Relaxed structures from a DFT study of N on O's site in GeO2 (P42/mnm)

They can include metastable forms and reference structures, such as a clean host or a free molecule. Learned potentials proposed many of the starting structures, and made any amorphous part.

A periodic cell (Ge48NO95, charge +3), relaxed in HSE06:
144
Lattice="0 8.8233 8.6103 8.8233 0 -8.6103 0 8.8233 -8.6103" pbc="T T T"
O 8.139 9.51 -15.779
O 7.568 7.459 -14.364
Ge 8.791 8.902 -14.205
O 8.003 5.27 -12.928
Ge 6.645 6.612 -12.919
O 5.301 7.979 -12.94
O 7.923 9.682 -12.841
O 7.501 7.449 -11.48
Ge 4.418 8.821 -11.524
O 5.731 10.19 -11.481
O 7.455 11.881 -11.471
Ge 8.813 13.223 -11.477
Ge 8.817 8.832 -11.416
Ge 6.642 6.592 -10.062
O 5.321 7.957 -10.113
O 7.953 14.075 -10.051
O 7.962 5.241 -10.048
O 3.547 9.617 -10.039
O 7.934 9.673 -10.016
Ge 6.576 11.016 -10.047
O 5.248 12.374 -10.028
O 3.151 7.357 -8.76
Ge 4.465 8.691 -8.701
O 7.496 3.023 -8.595
Ge 8.815 4.43 -8.624
O 5.744 5.776 -8.62
O 7.454 7.466 -8.606
Ge 8.815 8.827 -8.594
O 1.312 10.122 -8.595
O 5.676 10.159 -8.574
O 3.07 11.765 -8.554
O 7.447 11.857 -8.621
Ge 4.416 13.231 -8.599
Ge 8.777 13.206 -8.622
O 7.541 16.289 -8.613
Ge 2.288 6.418 -7.344
Ge 6.555 2.277 -7.171
O 5.261 3.584 -7.179
O 3.603 5.261 -7.181
O 7.946 5.254 -7.176
Ge 6.632 6.597 -7.176
O 5.215 7.983 -7.155
O 7.945 9.678 -7.177
Ge 6.623 11.037 -7.189
O 5.283 12.39 -7.178
O 7.968 14.087 -7.187
Ge 6.629 15.449 -7.175
Ge 2.053 11.099 -7.149
O 3.114 9.222 -7.02
N 2.25 8.176 -6.566
O 5.8 1.349 -5.756
O 1.372 5.869 -5.804
Ge 8.821 8.834 -5.759
O 5.734 10.214 -5.762
O 3.079 11.808 -5.774
Ge 4.423 13.237 -5.756
Ge 8.818 13.234 -5.754
O 7.491 3.032 -5.749
O 3.071 3.074 -5.746
Ge 4.419 4.402 -5.71
Ge 8.808 4.433 -5.725
O 5.738 5.775 -5.738
O 7.446 7.476 -5.744
O 1.235 10.284 -5.671
O 7.473 11.878 -5.748
O 5.787 14.603 -5.745
O 3.099 7.597 -5.554
Ge 4.577 8.85 -5.628
Ge 2.214 2.208 -4.312
Ge 6.6 2.225 -4.293
O 0.884 3.586 -4.323
O 5.262 3.568 -4.296
O 3.533 5.283 -4.306
O 7.946 5.251 -4.305
Ge 6.633 6.595 -4.297
O 0.856 7.995 -4.262
O 3.59 9.702 -4.278
O 7.95 9.681 -4.332
Ge 2.218 11.052 -4.277
Ge 6.63 11.062 -4.295
O 0.863 12.413 -4.297
O 5.267 12.382 -4.323
O 3.545 14.066 -4.336
Ge 2.147 6.582 -4.237
O 5.298 7.963 -4.247
O 3.069 3.044 -2.861
Ge 0.01 4.386 -2.873
Ge 4.396 4.417 -2.851
O 5.748 5.761 -2.866
O 7.489 7.456 -2.873
O 5.755 10.2 -2.877
O 3.067 11.885 -2.862
O 7.477 11.9 -2.876
Ge 4.411 13.241 -2.898
O 1.33 14.606 -2.904
O 5.775 14.574 -2.889
O 3.069 16.29 -2.931
O 1.331 5.756 -2.835
O 3.051 7.462 -2.842
Ge 4.399 8.839 -2.826
O 1.349 10.185 -2.85
O 7.923 9.715 -1.531
O 3.54 14.055 -1.469
Ge 2.209 15.442 -1.533
O 0.852 16.834 -1.452
Ge 2.218 2.175 -1.432
O 0.865 3.539 -1.419
O 3.535 5.239 -1.41
Ge 2.211 6.625 -1.405
Ge 6.617 6.606 -1.444
O 0.853 7.977 -1.405
O 5.287 7.983 -1.42
O 3.567 9.688 -1.406
Ge 2.203 11.038 -1.421
Ge 6.589 11.058 -1.446
O 0.855 12.397 -1.427
O 5.282 12.386 -1.447
Ge 8.697 8.92 -0.162
O 1.279 14.652 -0.059
O 1.341 5.77 0.006
O 5.775 5.782 0.001
O 3.071 7.467 0.013
Ge 4.42 8.817 0.014
O 1.346 10.193 0.01
O 5.81 10.163 0.019
O 3.071 11.898 0.005
Ge 4.432 13.224 -0.043
O 0.824 3.597 1.432
O 3.547 5.241 1.43
Ge 2.202 6.622 1.43
O 0.847 7.978 1.434
O 5.3 7.976 1.435
O 3.578 9.683 1.436
Ge 2.215 11.028 1.434
O 0.873 12.422 1.423
O 3.071 7.462 2.849
O 1.337 5.768 2.852
Ge 4.422 8.814 2.858
O 1.35 10.194 2.862
Ge 2.208 6.61 4.262
O 0.854 7.973 4.269
O 3.569 9.68 4.281
Ge 0.005 8.817 5.674
O 1.351 10.176 5.727

A periodic cell (Ge48NO95, charge +4, net moment 1 μB), relaxed in HSE06:
144
Lattice="0 8.8233 8.6103 8.8233 0 -8.6103 0 8.8233 -8.6103" pbc="T T T"
O 7.463 7.479 -14.345
Ge 6.604 6.628 -12.904
O 7.963 9.685 -12.917
O 7.949 5.269 -12.816
O 7.448 7.484 -11.466
Ge 4.426 8.838 -11.494
Ge 8.818 8.831 -11.477
O 5.747 10.158 -11.51
O 7.472 11.885 -11.492
O 7.979 14.133 -10.2
Ge 6.555 10.966 -10.094
O 7.956 5.267 -10.01
Ge 6.601 6.618 -10.042
O 5.213 7.944 -10.034
O 3.532 9.625 -10.034
O 7.955 9.696 -10.046
O 5.285 12.367 -10.046
Ge 8.587 12.999 -9.035
O 7.463 3.052 -8.61
Ge 4.403 4.429 -8.608
Ge 8.82 4.408 -8.602
O 5.732 5.769 -8.61
O 2.884 7.296 -8.591
O 7.446 7.483 -8.612
Ge 0.017 8.814 -8.608
Ge 4.436 8.847 -8.605
Ge 8.804 8.829 -8.61
O 1.358 10.144 -8.61
O 5.755 10.166 -8.611
O 7.421 11.833 -8.612
O 3.071 11.858 -8.612
Ge 4.417 13.216 -8.609
O 5.855 14.546 -8.598
O 7.496 16.266 -8.616
O 7.973 0.83 -7.179
Ge 6.615 2.202 -7.183
O 5.242 3.562 -7.179
O 3.484 5.243 -7.162
O 7.959 5.269 -7.197
Ge 6.604 6.62 -7.182
O 0.831 7.895 -7.162
O 5.223 7.948 -7.19
O 3.536 9.635 -7.19
O 7.946 9.696 -7.179
Ge 2.208 11.015 -7.182
O 5.284 12.358 -7.179
Ge 6.556 15.554 -7.18
Ge 6.572 10.983 -7.128
O 8.225 14.162 -7.056
Ge 2.195 6.607 -7.025
O 5.763 1.352 -5.752
O 7.472 3.06 -5.767
Ge 8.82 4.408 -5.803
O 5.743 5.769 -5.753
O 7.451 7.486 -5.758
Ge 8.81 8.835 -5.751
O 1.357 10.154 -5.753
O 3.074 11.863 -5.758
Ge 4.423 13.221 -5.751
O 5.844 14.555 -5.777
O 3.068 3.051 -5.734
Ge 4.408 4.411 -5.727
O 3.067 7.478 -5.686
Ge -0.001 8.819 -5.726
Ge 4.4 8.812 -5.737
O 5.751 10.162 -5.718
O 7.479 11.891 -5.728
O 1.363 5.774 -5.577
Ge 8.799 13.211 -5.525
O 7.969 5.282 -4.382
O 0.87 12.381 -4.382
Ge 2.216 2.193 -4.294
Ge 6.631 2.218 -4.33
O 5.274 3.551 -4.306
O 3.566 5.26 -4.278
Ge 6.598 6.632 -4.324
O 0.848 7.977 -4.278
O 5.262 7.971 -4.306
O 3.559 9.673 -4.306
O 7.972 9.689 -4.309
Ge 2.22 11.009 -4.324
Ge 6.616 11.028 -4.28
O 5.278 12.383 -4.309
O 3.572 14.096 -4.335
O 5.268 16.791 -4.32
O 0.858 3.537 -4.205
Ge 2.217 6.629 -4.225
Ge 0.025 13.26 -3.04
O 3.096 16.331 -2.965
O 3.072 3.036 -2.855
Ge 4.42 4.406 -2.866
O 5.763 5.769 -2.879
O 7.464 7.478 -2.89
Ge 4.417 8.829 -2.882
Ge 8.817 8.813 -2.884
O 1.358 10.175 -2.879
O 5.761 10.172 -2.858
O 3.067 11.876 -2.89
Ge 4.402 13.228 -2.884
O 1.378 14.613 -2.918
O 5.733 14.597 -2.863
Ge 0.001 4.413 -2.784
O 1.355 5.766 -2.808
O 3.07 7.481 -2.833
O 7.468 11.879 -2.842
O 0.898 12.391 -1.59
Ge 2.313 15.548 -1.588
Ge 6.584 6.655 -1.459
Ge 2.243 10.995 -1.46
Ge 2.206 2.189 -1.431
O 0.856 3.544 -1.4
O 3.586 5.267 -1.417
Ge 2.21 6.623 -1.408
O 0.856 7.998 -1.417
O 5.265 7.973 -1.433
O 7.981 9.649 -1.432
O 3.562 9.677 -1.433
Ge 6.614 11.026 -1.429
O 5.238 12.393 -1.432
O 3.476 14.084 -1.437
O 0.849 16.711 -1.437
O 1.357 5.768 0.008
O 3.071 7.482 0.001
Ge 4.415 8.827 -0.02
O 5.759 10.171 -0.004
O 1.31 10.267 0.012
O 3.03 11.908 -0.006
N 0.649 13.882 0.883
O 0.857 3.548 1.413
O 3.591 5.269 1.425
Ge 2.214 6.625 1.417
O 0.857 8.003 1.425
O 5.25 7.99 1.424
O 3.578 9.663 1.424
Ge 2.318 10.968 1.43
O 0.929 12.635 1.555
O 1.355 5.767 2.827
O 3.071 7.483 2.837
O 1.32 10.255 2.833
Ge 4.421 8.833 2.882
Ge 2.208 6.619 4.229
O 0.861 7.984 4.275
O 3.556 9.681 4.291
O 1.362 10.144 5.748

A periodic cell (Ge48NO95, charge +2, net moment 1 μB), relaxed in HSE06:
144
Lattice="0 8.8233 8.6103 8.8233 0 -8.6103 0 8.8233 -8.6103" pbc="T T T"
O 7.46 7.486 -14.346
Ge 6.609 6.631 -12.903
O 7.965 9.682 -12.921
O 7.962 5.279 -12.818
O 7.457 7.488 -11.47
Ge 4.376 8.788 -11.474
Ge 8.82 8.83 -11.481
O 5.729 10.141 -11.517
O 7.46 11.872 -11.494
O 7.962 14.123 -10.217
Ge 6.532 10.944 -10.096
O 7.962 5.272 -10.011
Ge 6.604 6.625 -10.042
O 5.236 7.953 -10.037
O 3.541 9.647 -10.037
O 7.955 9.694 -10.049
O 5.282 12.367 -10.049
Ge 8.59 13.001 -9.055
O 7.464 3.053 -8.602
Ge 4.424 4.421 -8.622
Ge 8.82 4.408 -8.603
O 5.749 5.773 -8.606
O 3.017 7.429 -8.551
O 7.457 7.485 -8.612
Ge 4.385 8.797 -8.595
Ge 8.807 8.827 -8.612
O 1.362 10.16 -8.606
O 5.744 10.156 -8.609
O 7.42 11.832 -8.623
O 3.073 11.869 -8.612
Ge 4.415 13.218 -8.612
O 5.854 14.545 -8.601
O 7.493 16.264 -8.617
O 7.975 0.827 -7.181
Ge 6.612 2.2 -7.183
O 5.239 3.563 -7.181
O 3.486 5.248 -7.181
O 7.96 5.27 -7.199
Ge 6.609 6.627 -7.181
O 0.837 7.898 -7.181
O 5.261 7.972 -7.167
O 3.56 9.673 -7.167
O 7.95 9.697 -7.179
Ge 2.216 11.021 -7.181
O 5.286 12.361 -7.179
Ge 6.561 15.548 -7.181
Ge 2.233 6.644 -7.056
Ge 6.569 10.98 -7.138
O 8.2 14.147 -7.041
O 7.461 3.049 -5.77
Ge 8.818 4.406 -5.812
O 5.737 5.777 -5.757
O 7.463 7.481 -5.752
O 1.365 10.149 -5.757
O 3.07 11.875 -5.752
O 5.849 14.555 -5.777
O 5.752 1.341 -5.749
O 3.074 3.048 -5.735
Ge 4.408 4.417 -5.734
O 3.08 7.491 -5.684
Ge 0.006 8.82 -5.734
Ge 4.414 8.826 -5.733
Ge 8.815 8.833 -5.748
O 5.76 10.172 -5.713
O 7.481 11.893 -5.728
Ge 4.421 13.227 -5.748
O 1.377 5.789 -5.603
Ge 8.805 13.216 -5.523
O 7.937 5.258 -4.399
O 0.846 12.348 -4.399
Ge 2.219 2.197 -4.293
Ge 6.618 2.206 -4.327
O 5.271 3.554 -4.311
O 3.566 5.263 -4.285
Ge 6.597 6.631 -4.325
O 0.851 7.978 -4.285
O 5.267 7.977 -4.302
O 3.565 9.679 -4.302
O 7.971 9.695 -4.312
Ge 2.219 11.009 -4.325
Ge 6.623 11.035 -4.28
O 5.283 12.383 -4.312
O 3.588 14.098 -4.331
O 5.244 16.769 -4.309
O 0.868 3.55 -4.208
Ge 2.219 6.631 -4.236
Ge 0.016 13.251 -3.063
O 1.331 14.566 -2.994
O 3.076 3.045 -2.86
Ge 4.418 4.408 -2.87
O 5.757 5.773 -2.881
O 7.462 7.479 -2.893
Ge 4.421 8.833 -2.881
Ge 8.814 8.835 -2.881
O 1.362 10.169 -2.881
O 5.762 10.174 -2.863
O 3.068 11.873 -2.893
Ge 4.423 13.226 -2.881
O 5.762 14.59 -2.868
O 3.039 16.274 -2.88
Ge 0.005 4.417 -2.783
O 1.359 5.771 -2.814
O 3.072 7.484 -2.837
O 7.475 11.886 -2.85
O 0.888 12.374 -1.607
Ge 6.585 6.657 -1.463
Ge 2.245 10.996 -1.463
Ge 2.187 15.422 -1.468
Ge 2.213 2.193 -1.432
O 0.86 3.55 -1.401
O 3.59 5.271 -1.42
Ge 2.212 6.624 -1.409
O 0.859 8.001 -1.42
O 5.264 7.974 -1.431
O 3.562 9.676 -1.431
O 7.952 9.68 -1.434
Ge 6.618 11.029 -1.427
O 5.268 12.364 -1.434
O 3.57 14.057 -1.449
O 0.822 16.805 -1.449
Ge 0.009 0.013 -0.012
O 1.36 5.771 0.008
O 3.071 7.483 0.006
Ge 4.415 8.827 -0.013
O 5.754 10.166 0.006
O 1.31 10.265 0.01
O 3.029 11.904 -0.007
N 0.624 13.859 0.891
O 0.858 3.548 1.411
O 3.596 5.272 1.426
Ge 2.208 6.62 1.425
O 0.86 8.007 1.426
O 5.246 7.981 1.43
O 3.569 9.658 1.43
Ge 2.313 10.973 1.429
O 0.912 12.611 1.57
O 1.354 5.766 2.83
O 3.066 7.477 2.85
O 1.32 10.26 2.834
Ge 4.412 8.823 2.891
Ge 2.206 6.617 4.262
O 0.863 8 4.279
O 3.534 9.656 4.302
O 1.355 10.174 5.742

A periodic cell (Ge48NO95, charge +3), relaxed in HSE06:
144
Lattice="0 8.8233 8.6103 8.8233 0 -8.6103 0 8.8233 -8.6103" pbc="T T T"
O 7.466 7.483 -14.344
Ge 6.61 6.632 -12.903
O 7.968 9.689 -12.915
O 7.954 5.272 -12.816
O 7.451 7.488 -11.465
Ge 4.431 8.842 -11.494
O 5.752 10.162 -11.51
O 7.478 11.888 -11.492
O 7.985 14.136 -10.2
Ge 6.561 10.971 -10.095
O 7.961 5.27 -10.011
Ge 6.609 6.618 -10.041
O 5.217 7.948 -10.033
O 3.538 9.628 -10.033
O 7.96 9.702 -10.046
O 5.292 12.37 -10.046
Ge 8.594 13.004 -9.034
O 7.467 3.054 -8.61
Ge 4.412 4.431 -8.607
O 5.736 5.775 -8.61
O 2.889 7.299 -8.591
O 7.449 7.487 -8.612
Ge 0.021 8.822 -8.607
Ge 8.81 8.829 -8.61
Ge 4.442 8.852 -8.605
O 1.365 10.146 -8.61
O 5.761 10.171 -8.611
O 7.428 11.838 -8.612
O 3.077 11.859 -8.612
Ge 4.419 13.22 -8.61
O 5.862 14.548 -8.598
O 7.502 16.268 -8.616
O 7.98 0.833 -7.178
Ge 6.62 2.207 -7.186
O 5.246 3.567 -7.178
O 3.487 5.246 -7.162
O 7.964 5.272 -7.197
Ge 6.612 6.62 -7.182
O 0.836 7.896 -7.162
O 5.228 7.952 -7.19
O 3.542 9.638 -7.19
O 7.951 9.701 -7.18
Ge 2.21 11.022 -7.182
O 5.291 12.361 -7.18
Ge 6.561 15.558 -7.18
Ge 6.577 10.987 -7.127
O 8.229 14.165 -7.057
Ge 2.2 6.61 -7.023
O 5.768 1.355 -5.753
O 7.476 3.063 -5.767
O 5.748 5.774 -5.753
O 7.456 7.49 -5.758
Ge 8.815 8.836 -5.751
O 1.364 10.158 -5.753
O 3.08 11.865 -5.758
Ge 4.426 13.225 -5.751
O 5.85 14.558 -5.777
O 3.073 3.053 -5.734
Ge 4.415 4.413 -5.726
O 3.071 7.481 -5.686
Ge 0.003 8.825 -5.726
Ge 4.405 8.815 -5.737
O 5.757 10.167 -5.717
O 7.485 11.895 -5.728
O 1.368 5.777 -5.577
Ge 8.806 13.216 -5.524
O 7.975 5.285 -4.382
O 0.875 12.385 -4.382
Ge 2.222 2.197 -4.293
Ge 6.636 2.222 -4.333
O 5.279 3.555 -4.305
O 3.571 5.262 -4.279
Ge 6.602 6.635 -4.324
O 0.852 7.981 -4.279
O 5.266 7.975 -4.306
O 3.565 9.676 -4.306
O 7.977 9.693 -4.31
Ge 2.225 11.012 -4.324
Ge 6.622 11.032 -4.277
O 5.283 12.387 -4.31
O 3.578 14.1 -4.334
O 5.272 16.794 -4.319
O 0.862 3.541 -4.206
Ge 2.222 6.631 -4.222
Ge 0.03 13.263 -3.041
O 3.1 16.334 -2.965
O 3.078 3.038 -2.855
Ge 4.423 4.411 -2.866
O 5.771 5.772 -2.878
O 7.47 7.481 -2.89
Ge 0.001 8.833 -2.866
Ge 4.422 8.832 -2.883
Ge 8.82 8.819 -2.883
O 1.362 10.181 -2.878
O 5.766 10.175 -2.857
O 3.071 11.88 -2.89
Ge 4.409 13.23 -2.883
O 1.383 14.616 -2.919
O 5.737 14.601 -2.863
Ge 0.006 4.416 -2.782
O 1.36 5.77 -2.809
O 3.075 7.485 -2.833
O 7.472 11.882 -2.842
O 0.903 12.395 -1.59
Ge 2.318 15.551 -1.588
Ge 6.587 6.66 -1.46
Ge 2.25 10.997 -1.46
Ge 2.208 2.196 -1.431
O 0.86 3.547 -1.401
O 3.594 5.269 -1.418
Ge 2.214 6.624 -1.407
O 0.859 8.004 -1.418
O 5.27 7.976 -1.434
O 3.567 9.68 -1.434
O 7.988 9.651 -1.433
Ge 6.621 11.031 -1.427
O 5.241 12.398 -1.433
O 3.479 14.088 -1.436
O 0.855 16.712 -1.436
Ge 0.001 4.411 0.009
O 1.363 5.773 0.008
O 3.076 7.486 0.001
Ge 4.421 8.831 -0.02
O 5.763 10.173 -0.004
O 1.315 10.272 0.013
O 3.035 11.912 -0.006
N 0.656 13.889 0.882
O 0.862 3.551 1.413
O 3.598 5.271 1.426
Ge 2.217 6.627 1.415
O 0.861 8.008 1.426
O 5.255 7.992 1.424
O 3.582 9.665 1.424
Ge 2.325 10.971 1.431
O 0.931 12.638 1.553
Ge 0.001 4.411 2.805
O 1.36 5.771 2.827
O 3.076 7.487 2.836
O 1.325 10.259 2.833
Ge 4.427 8.837 2.882
Ge 2.212 6.622 4.226
O 0.866 7.988 4.276
O 3.561 9.682 4.291
O 1.368 10.147 5.747

A periodic cell (Ge48NO95, charge +1), relaxed in HSE06:
144
Lattice="0 8.8233 8.6103 8.8233 0 -8.6103 0 8.8233 -8.6103" pbc="T T T"
O 7.462 7.457 -14.339
Ge 8.819 8.804 -14.344
Ge 6.595 6.628 -12.901
O 5.273 7.99 -12.91
O 7.961 9.676 -12.915
O 7.459 7.48 -11.466
Ge 8.82 8.833 -11.476
Ge 4.426 8.855 -11.488
O 5.756 10.175 -11.482
O 7.457 11.883 -11.491
Ge 6.605 11.018 -10.062
O 7.932 14.138 -10.115
O 7.966 5.258 -10.039
Ge 6.622 6.613 -10.04
O 5.232 7.954 -10.034
O 3.535 9.642 -10.036
O 7.964 9.691 -10.041
O 5.271 12.379 -10.044
Ge 8.59 13.285 -8.694
O 7.486 3.042 -8.616
Ge 4.434 4.415 -8.593
O 5.77 5.764 -8.608
O 2.959 7.349 -8.601
O 7.469 7.478 -8.609
Ge 4.424 8.83 -8.606
Ge 8.822 8.838 -8.607
O 1.351 10.15 -8.613
O 5.759 10.179 -8.613
O 3.063 11.861 -8.611
O 7.465 11.868 -8.604
O 7.469 16.269 -8.608
O 7.973 0.833 -7.174
Ge 6.631 2.195 -7.181
O 5.294 3.544 -7.172
O 7.971 5.262 -7.181
Ge 6.629 6.617 -7.174
O 0.834 7.914 -7.172
O 5.246 7.952 -7.184
O 3.544 9.642 -7.186
O 7.954 9.682 -7.183
Ge 2.196 11.017 -7.179
Ge 6.594 11.02 -7.159
O 5.271 12.383 -7.174
Ge 6.574 15.448 -7.163
O 3.635 5.273 -7.125
Ge 2.168 6.529 -7.103
O 7.825 14.036 -7.134
Ge 8.821 4.406 -5.755
O 7.526 11.867 -5.76
O 5.767 1.35 -5.744
O 3.096 3.055 -5.736
O 7.481 3.053 -5.746
Ge 4.452 4.41 -5.722
O 5.794 5.763 -5.73
O 3.045 7.454 -5.725
O 7.476 7.483 -5.746
Ge 4.396 8.799 -5.74
O 1.35 10.16 -5.748
O 5.762 10.175 -5.736
O 3.066 11.864 -5.749
Ge 4.405 13.232 -5.74
Ge 8.781 13.315 -5.7
O 5.715 14.613 -5.72
O 1.305 5.797 -5.613
Ge 2.2 2.223 -4.312
Ge 6.625 2.205 -4.317
O 0.847 3.576 -4.306
O 5.279 3.555 -4.294
O 3.562 5.26 -4.292
O 7.989 5.271 -4.311
Ge 2.213 6.63 -4.257
Ge 6.623 6.626 -4.307
O 0.852 7.984 -4.283
O 5.259 7.974 -4.307
O 3.551 9.674 -4.312
O 7.982 9.679 -4.31
Ge 2.205 11.02 -4.313
Ge 6.636 11.026 -4.305
O 0.865 12.381 -4.328
O 5.282 12.38 -4.312
O 3.546 14.074 -4.306
O 7.924 14.086 -4.268
O 3.061 3.046 -2.867
Ge 0.004 4.411 -2.854
Ge 4.409 4.416 -2.866
O 5.752 5.78 -2.877
O 7.465 7.486 -2.881
Ge 4.402 8.845 -2.875
O 1.349 10.182 -2.873
O 5.77 10.176 -2.872
O 3.055 11.887 -2.874
O 7.485 11.869 -2.866
Ge 0.012 13.216 -2.906
Ge 4.421 13.218 -2.875
O 1.38 14.593 -2.866
O 5.743 14.598 -2.86
O 3.094 16.318 -2.934
O 1.344 5.774 -2.839
O 3.064 7.478 -2.849
O 0.78 12.364 -1.471
Ge 2.331 15.493 -1.543
Ge 2.196 2.198 -1.435
O 0.859 3.553 -1.43
O 3.55 5.258 -1.431
Ge 2.201 6.623 -1.42
Ge 6.574 6.655 -1.447
O 0.858 7.997 -1.421
O 5.26 7.987 -1.443
O 7.989 9.644 -1.434
O 3.544 9.686 -1.435
Ge 6.625 11.023 -1.437
Ge 2.175 11.063 -1.441
O 5.277 12.39 -1.435
O 3.551 14.085 -1.435
O 0.862 16.705 -1.419
Ge 0.001 4.406 0
Ge 4.4 4.407 -0.001
O 1.346 5.772 0.005
O 5.747 5.767 -0.011
O 3.066 7.474 0.001
Ge 4.412 8.832 -0.015
O 1.335 10.246 0.027
O 5.772 10.167 -0.008
O 3.111 11.87 -0.016
Ge 0.006 17.618 0.009
N 1.357 13.972 0.484
O 0.858 3.553 1.428
O 3.549 5.255 1.431
Ge 2.21 6.62 1.425
O 0.866 7.996 1.433
O 5.263 7.979 1.429
O 3.573 9.665 1.433
Ge 2.316 11.016 1.422
O 1.085 12.718 1.374
O 1.326 10.261 2.825
O 1.348 5.767 2.852
O 3.069 7.469 2.857
Ge -0.001 8.84 2.859
Ge 4.425 8.822 2.876
Ge 2.205 6.608 4.263
O 0.87 7.98 4.289
O 3.549 9.683 4.292
Ge 0.006 8.806 5.737
O 1.353 10.16 5.737

A periodic cell (Ge48NO95, charge +2, net moment 1 μB), relaxed in HSE06:
144
Lattice="0 8.8233 8.6103 8.8233 0 -8.6103 0 8.8233 -8.6103" pbc="T T T"
O 8.493 7.489 -14.981
Ge 8.807 9.157 -14.215
O 7.975 5.324 -12.924
O 5.344 7.965 -12.918
O 7.862 9.673 -12.844
O 7.455 7.444 -11.465
Ge 4.417 8.827 -11.471
O 5.739 10.188 -11.467
O 7.455 11.886 -11.479
Ge 8.82 13.232 -11.49
O 5.248 12.381 -10.053
O 7.971 14.089 -10.064
O 7.976 5.276 -10.036
Ge 6.623 6.623 -9.982
O 5.262 7.965 -10.031
O 3.546 9.671 -10.04
O 7.96 9.663 -10.032
Ge 6.603 11.03 -10.041
O 7.465 3.077 -8.616
O 5.763 5.755 -8.589
O 3.014 7.479 -8.597
O 7.469 7.477 -8.581
Ge 4.398 8.822 -8.604
O 1.355 10.155 -8.605
O 5.749 10.182 -8.602
O 7.463 11.876 -8.616
N 0.652 7.696 -7.277
Ge 6.587 15.376 -7.325
O 7.998 0.926 -7.159
Ge 6.599 2.246 -7.177
O 5.258 3.559 -7.168
O 3.577 5.25 -7.177
O 7.978 5.264 -7.169
Ge 2.252 6.519 -7.174
Ge 6.613 6.614 -7.159
O 5.241 7.964 -7.171
O 3.543 9.692 -7.174
O 7.971 9.682 -7.166
Ge 6.62 11.024 -7.174
Ge 2.224 11.059 -7.21
O 5.282 12.414 -7.164
O 7.952 14.071 -7.216
O 3.002 7.496 -5.752
O 1.4 10.184 -5.751
O 5.945 14.749 -5.752
O 5.77 1.356 -5.737
O 3.061 3.058 -5.738
O 7.477 3.053 -5.723
Ge 4.4 4.415 -5.729
O 1.385 5.702 -5.722
O 5.758 5.758 -5.741
O 7.465 7.475 -5.744
Ge 4.403 8.829 -5.743
O 5.755 10.189 -5.741
O 3.049 11.877 -5.74
O 7.468 11.895 -5.742
Ge 4.361 13.18 -5.745
O 3.58 0.836 -4.306
Ge 6.549 2.261 -4.288
O 5.241 3.571 -4.301
O 3.551 5.282 -4.305
O 7.977 5.266 -4.312
Ge 2.184 6.636 -4.302
Ge 6.61 6.622 -4.326
O 0.825 8.049 -4.276
O 5.245 7.973 -4.316
O 3.547 9.692 -4.307
O 7.976 9.683 -4.314
Ge 2.232 11.047 -4.27
Ge 6.627 11.029 -4.31
O 0.859 12.363 -4.312
O 5.284 12.424 -4.322
O 3.605 14.112 -4.323
Ge 6.526 15.327 -4.153
O 3.053 3.057 -2.879
Ge 0.011 4.419 -2.864
Ge 4.385 4.425 -2.868
O 1.338 5.785 -2.869
O 5.755 5.762 -2.898
O 3.043 7.485 -2.871
O 7.465 7.48 -2.906
Ge 4.406 8.83 -2.875
O 1.343 10.185 -2.864
O 5.758 10.193 -2.883
O 3.062 11.889 -2.861
O 7.461 11.912 -2.879
Ge 4.381 13.214 -2.859
O 1.371 14.577 -2.885
O 3.079 16.288 -2.875
Ge 0.011 8.801 -2.809
O 5.73 14.545 -2.784
Ge 2.201 2.197 -1.454
Ge 6.612 6.616 -1.506
O 5.259 7.972 -1.456
O 7.962 9.701 -1.467
O 0.848 12.361 -1.451
O 0.836 16.794 -1.462
O 0.856 3.553 -1.432
O 3.543 5.266 -1.438
Ge 2.216 6.62 -1.427
O 0.854 7.96 -1.401
O 3.559 9.687 -1.436
Ge 2.199 11.019 -1.417
Ge 6.609 11.051 -1.445
O 5.251 12.367 -1.434
O 3.554 14.084 -1.427
Ge 2.198 15.439 -1.443
O 5.736 5.743 -0.07
O 7.421 7.481 -0.074
Ge 8.78 8.874 -0.06
O 3.059 3.065 -0.013
Ge 0.005 4.417 0.003
Ge 4.401 4.4 -0.013
O 1.373 5.759 0.011
O 3.087 7.469 0.009
Ge 0.002 8.829 0.025
Ge 4.432 8.832 -0.009
O 1.354 10.169 0.011
O 5.784 10.175 -0.002
O 3.058 11.879 0.007
Ge 0.003 13.206 -0.025
Ge 4.415 13.219 -0.007
O 1.366 14.535 -0.027
O 0.859 3.546 1.437
O 3.6 5.281 1.449
Ge 2.215 6.63 1.437
O 0.86 7.97 1.444
O 5.355 7.981 1.441
O 3.584 9.664 1.433
Ge 2.212 11.022 1.441
O 0.847 12.372 1.429
Ge 0.007 4.423 2.871
O 1.378 5.757 2.868
O 3.09 7.469 2.868
Ge 0.004 8.824 2.869
Ge 4.429 8.818 2.868
O 1.364 10.171 2.871
Ge 0.001 13.221 2.862
Ge 2.212 6.627 4.299
O 0.862 7.967 4.291
Ge 2.205 11.027 4.3
O 0.833 12.38 4.31
Ge 0.007 8.818 5.713
O 1.355 10.169 5.729
